DFT results

crystal	space group	system	theory	remark	result
Li2MgBr4	Cmmm	Br vacancy, site 4g at 0.26 0 0, in the growth that favours it most	r2SCAN with HSE06 band edges	-	formation energy with Fermi level in mid gap 0.01 eV
MgHg2Te3	Cc	-	r2SCAN+rVV10	-	nearest neighbours (Mg–Te) 2.78 Å; nearest neighbours (Hg–Te) 2.82 Å
L10-ordered IrMn	-	dilute Y dopant	r²SCAN	it replaces Mn; with a chemical potential of -0.91 eV for the replaced atom	heat of solution from its element 0.43 eV
LaNiSb (lanthanum nickel antimonide)	F-43m	(110) surface plane, terminated by LaNiSb over LaNiSb, from the bulk band edges	r²SCAN	-	ionization energy 3.38 eV